According to DFT (LDA), Fe16Pt15Sb (space group I4/mmm) has a DOS near EF (about ±0.4 eV) of 0.813 states/eV per atom, a near-EF spin polarization of -45.43 % and a largest atomic spin magnetic moment of 2.918 Bohr magnetons. At the HISS level, Rh substituting for Au in B11 TiAu (space group P4/nmm) (1 in 16) shows a DOS near EF (about ±0.4 eV) of 0.391 states/eV per atom. According to DFT-HSE06, v_Sc^{×} (site 2 of 2) in C2Sc4SeSn (space group P-6m2, hexagonal) (32-atom supercell) (remark: doubtful: the average over energy may be far from the value at the Fermi level itself, and can even change the other way) has a DOS near EF (about ±0.4 eV) of 0.188 states/eV per atom. At the rev-vdW-DF2 level, Hf3S5Se5Ta2 (space group P3m1, trigonal) shows a DOS near EF (about ±0.4 eV) of 0.326 states/eV per atom. At the DFT-PBEsol level, hcp yttrium (space group P63/mmc, hexagonal) shows a DOS near EF (about ±0.4 eV) of 1.666 states/eV per atom. At the DFT-PBEsol level, FeMn11Ni2Pd2Pt4 (space group I4mm, tetragonal) (remark: doubtful) shows a DOS near EF (about ±0.4 eV) of 0.808 states/eV per atom, a near-EF spin polarization of -10.23 % and a largest atomic spin magnetic moment of 3.810 Bohr magnetons. According to BEEF-vdW, v_In^{×} (site 3 of 6) in As3Ga2In6N5 (space group P3m1, trigonal) (48-atom supercell) has a DOS near EF (about ±0.4 eV) of 0.242 states/eV per atom. At the rev-vdW-DF2 level, CHf2Sb (space group P63/mmc, hexagonal) shows a DOS near EF (about ±0.4 eV) of 0.440 states/eV per atom.